{"formula": "orthorhombic PtSSn", "sg": "Pca21, orthorhombic", "case": "(100) surface, 9.2 Å film", "xc": "r²SCAN+SOC", "remark": "doubtful: it includes the strain energy of another functional's geometry", "surface energy γ [J/m2]": 1.12}
{"formula": "Pt5PdCu6", "sg": "P2/m", "case": "(001) surface, 19.5 Å film", "xc": "hybrid DFT (HSE06)", "remark": "doubtful: it includes the strain energy of another functional's geometry", "surface energy γ [J/m2]": 1.44}
{"formula": "orthorhombic AlIn2P3", "sg": "Cmc21, orthorhombic", "case": "(110) surface, 8.0 Å film", "xc": "r²SCAN+rVV10", "surface energy γ [J/m2]": 0.82}
{"formula": "hexagonal IrScY", "sg": "P-62m, hexagonal", "case": "(10-10) surface, 12.2 Å film", "xc": "DFT (PBEsol)", "surface energy γ [J/m2]": 1.24}
{"formula": "rhombohedral PbSSeSn", "sg": "R-3m, rhombohedral", "case": "(10-10) surface, 3.6 Å film", "xc": "DFT (PBEsol)", "surface energy γ [J/m2]": 0.46}
{"formula": "tetragonal Al2GaP2Sb", "sg": "I-4m2, tetragonal", "case": "(100) surface, 4.0 Å film", "xc": "hybrid DFT (HSE06)", "remark": "doubtful: it includes the strain energy of another functional's geometry", "surface energy γ [J/m2]": 0.58}
{"formula": "monoclinic Au3Pd4Sn2", "sg": "C2/m, monoclinic", "case": "(010) surface, 8.3 Å film", "xc": "DFT (PBEsol)", "surface energy γ [J/m2]": 1.25}
{"formula": "monoclinic Nb10Ti", "sg": "C2/m, monoclinic", "case": "(001) surface, 6.2 Å film", "xc": "hybrid DFT (HSE06)", "remark": "doubtful: it includes the strain energy of another functional's geometry", "surface energy γ [J/m2]": 2.57}